Calculated properties

formula & space group & theory & high-frequency dielectric constant ε_∞ (r2SCAN) & measured \\
\hline
Bi₂S₃ & Pnma & r2SCAN & 15.55 & electronic permittivity = 10.9 (orthorhombic) \\
TlAl₂TeBr₅ & Pm & r2SCAN & 3.55 & - \\
CsLiCd₃O₄ & C2/m & r2SCAN & 4.57 & - \\
Na₃AcO₃ & Pm3̄m & r2SCAN & 3.41 & - \\
anti-Ruddlesden-Popper Sr₄Sb₂O & - & r2SCAN & 7.18 & - \\
LiGaSnSe4 & I-4 & r2SCAN & 6.17 & - \\
K₂PbCl₆ & Fm3̄m & r2SCAN & 3.01 & - \\
Na₂MgSiO₄ & Pc & r2SCAN & 2.41 & - \\
Na₂SiO₃ & Cmc2₁ & r2SCAN & 2.32 & - \\
CsTlTe₂ & I4/mcm & r2SCAN & 7.00 & - \\
LaI₃ & Cmcm & r2SCAN & 5.05 & - \\
CsRbCl₂ & Fm3̄m & r2SCAN & 2.68 & - \\